{"formula": "calcium scandium gold selenide CaScAuSe3", "sg": "No. 11", "xc": "DFT (r2SCAN)", "mean distance from the Ca site to its 6 nearest neighbours [Å]": 3.031}
{"formula": "CaTa2Sb2O11", "sg": "No. 8", "xc": "DFT (r2SCAN)", "mean distance from the Ca site to its 6 nearest neighbours [Å]": 2.425}
{"formula": "lithium calcium iron oxide LiCaFeO3", "sg": "No. 5", "xc": "DFT (r2SCAN)", "mean distance from the Ca site to its 6 nearest neighbours [Å]": 2.322}
{"formula": "Ca2GeS4", "sg": "No. 11", "xc": "hybrid DFT (HSE06)", "mean distance from the Ca site to its 6 nearest neighbours [Å]": 2.915}
{"formula": "strontium calcium chloride Sr2CaCl6", "sg": "No. 12", "xc": "DFT (r2SCAN)", "mean distance from the Ca site to its 6 nearest neighbours [Å]": 2.753}